First-principles data

## Li2Se [Immm], neutral Se vacancy, under +0.5% of biaxial strain in the (110) plane, 24-atom cell
HSE06@PBE results
remark: doubtful
calculated width of the largest electronic gap close to EF: 1.508 eV